DFT results

Task: estimate the HSE06 on r²SCAN geometries result for an O atom (bonded to 2 Ga and 1 Zn at 1.81 to 2.12 Å) in a-InGaZnO4 (low density, 5.24 g/cc) (sample 6, generated by quenching, no defect introduced) (remark: such values missed their lab check; a learned potential made the glass).
Answer: quadrupole coupling C_Q of ¹⁷O 5.74 MHz

Q: What does r²SCAN with semicore states give for an O atom (bonded to 2 In and 1 Ga at 1.90 to 2.11 Å) in amorphous In-Ga-Zn oxide (In:Ga:Zn = 2:1:2) (defect-free, quenched sample 2) (remark: such values missed their lab check; a learned potential made the glass)?
A: The quadrupole coupling C_Q of ¹⁷O is 5.13 MHz.

Q: What does DFT-r2SCAN give for an O atom (bonded to 3 In; 3.19 Å from the defect) at interstitial H (charge -1; as a hydroxyl; nearest metals In at 2.6 Å, In at 2.7 Å, In at 3.0 Å, In at 3.2 Å and In at 3.2 Å) in am-In2O3 (remark: such values missed their lab check; a learned potential made the glass; it may ionize in a larger cell; metals trap two of the electrons, and in HSE06 such forms are almost never as stable as charge +1; includes a lasting rearrangement of the glass)?
A: The quadrupole coupling C_Q of ¹⁷O is 3.83 MHz and the field-gradient asymmetry η is 0.31.

Task: estimate the LAK on r²SCAN geometries result for an O atom (neighbours Ga at 1.88 Å (which has 5 O), Zn at 2.08 Å (5 O), In at 2.09 Å (5 O), Zn at 2.19 Å (5 O); 3.2 Å from the defect) at an O vacancy holding one H (charge +1; as H on metal; the missing O was bonded to 3 In; nearest metals In at 2.1 Å, In at 2.2 Å, In at 2.6 Å, Zn at 3.3 Å and Zn at 3.5 Å) in amorphous indium gallium zinc oxide with an atomic ratio of In:Ga:Zn = 3:1:2 (remark: such values missed their lab check; a learned potential made the glass).
Answer: quadrupole coupling C_Q of ¹⁷O 3.33 MHz and field-gradient asymmetry η 0.78

Task: estimate the DFT-r2SCAN result for an O atom (bonded to 1 In and 3 Zn; 3.04 Å from the defect) at an O vacancy holding one H (charge -1; as H on metal; the missing O was bonded to 4 Zn; nearest metals Zn at 1.8 Å, Zn at 1.9 Å, Zn at 2.4 Å, Zn at 2.6 Å and Zn at 3.2 Å) in amorphous indium-zinc oxide (1:5 In:Zn) (remark: such values missed their lab check; a learned potential made the glass; it may ionize in a larger cell; metals trap two of the electrons, and in HSE06 such forms are almost never as stable as charge +1).
Answer: quadrupole coupling C_Q of ¹⁷O 1.38 MHz and field-gradient asymmetry η 0.89

Q: What does LAK on r²SCAN geometries give for an O atom (bonded to 2 Ga and 1 Zn; to 1 In, 2 Ga and 1 Zn without the defect; 3.05 Å from the defect) at interstitial H (charge -1; as a hydroxyl; nearest metals Ga at 2.6 Å, In at 2.7 Å, In at 2.8 Å, In at 2.9 Å and Zn at 2.9 Å) in amorphous indium gallium zinc oxide with an atomic ratio of In:Ga:Zn = 1:4:1 (remark: such values missed their lab check; a learned potential made the glass; metals trap two of the electrons, and in HSE06 such forms are almost never as stable as charge +1; includes a lasting rearrangement of the glass)?
A: The quadrupole coupling C_Q of ¹⁷O is 3.95 MHz.

Task: estimate the HSE06 on r²SCAN geometries result for an O atom (neighbours Ga at 1.95 Å (which has 4 O), Ga at 1.95 Å (3 O), Ga at 1.96 Å (5 O); 2.04 Å from the defect) at an O vacancy holding one H (charge -1; as H on metal; the missing O was bonded to 3 Ga; nearest metals Ga at 1.7 Å, Ga at 1.8 Å, Ga at 2.5 Å, Ga at 3.0 Å and Ga at 3.7 Å) in am-Ga2O3 (remark: such values missed their lab check; a learned potential made the glass; metals trap two of the electrons, and in HSE06 such forms are almost never as stable as charge +1).
Answer: quadrupole coupling C_Q of ¹⁷O 6.48 MHz and field-gradient asymmetry η 0.37

Q: What does HSE06 on r²SCAN geometries give for an O atom (bonded to 2 In and 1 Zn at 1.98 to 2.20 Å) in amorphous indium gallium zinc oxide with an atomic ratio of In:Ga:Zn = 2:1:1 (sample 1, generated by quenching, no defect introduced) (remark: such values missed their lab check; a learned potential made the glass)?
A: The quadrupole coupling C_Q of ¹⁷O is 1.98 MHz.

Q: What does HSE06 on r²SCAN geometries give for an O atom (bonded to 3 In and 1 Ga at 2.09 to 2.38 Å) in amorphous indium-gallium oxide (3:1 In:Ga) (sample 4, generated by quenching, no defect introduced) (remark: such values missed their lab check; a learned potential made the glass; the sign means little, as η is near 1)?
A: The quadrupole coupling C_Q of ¹⁷O is 2.51 MHz.

Q: What does HSE06 on r²SCAN geometries give for an O atom (bonded to 1 Ga and 2 Zn; 3.49 Å from the defect) at an O vacancy (charge 0; the missing O was bonded to 1 In, 2 Ga and 1 Zn; nearest metals Ga at 1.6 Å, In at 1.6 Å, Zn at 1.9 Å, Ga at 3.2 Å and Ga at 3.2 Å) in amorphous indium gallium zinc oxide with an atomic ratio of In:Ga:Zn = 1:2:1 (remark: such values missed their lab check; a learned potential made the glass; includes a lasting rearrangement of the glass)?
A: The quadrupole coupling C_Q of ¹⁷O is 4.30 MHz.